{"formula": "amorphous InGaZnO4 of low density (5.24 g/cm³)", "case": "H atom (neighbours Zn at 1.68 Å (which has 4 O), Zn at 1.75 Å (3 O); nearest O at 2.50 and 2.62 Å) at interstitial H (charge -1; as H on metal; nearest metals Zn at 1.7 Å, Zn at 1.8 Å, Zn at 2.9 Å, In at 3.0 Å and Ga at 3.6 Å)", "xc": "LAK on r2SCAN geometries", "remark": "such values missed their lab check, which had only other elements; a learned potential made the glass; usually not the lowest form at this charge; includes a lasting rearrangement of the glass", "nuclear quadrupole coupling constant C_Q of ²H [MHz]": -0.038, "quadrupolar asymmetry parameter ηQ": 0.68}
{"formula": "amorphous SiO2 with 4.1 Si-CH3 groups/nm²", "case": "surface Si atom (bonded to 2 O and C, and to I of the adsorbate; 1.8 Å below the adsorbate-free surface's top heavy atom) beside reacted HfI4 (split into HfI3 (on O) and I (on Si)), coverage 0.69 × 10¹⁴ cm⁻²", "xc": "r2SCAN on r2SCAN+rVV10 geometries", "remark": "one small patch, and a learned potential made the glass; other products may be lower", "Bader charge on Si in the ground state [e]": 2.89, "Bader charge on Si in the core-hole state, including the charge of the hole [e]": 2.28}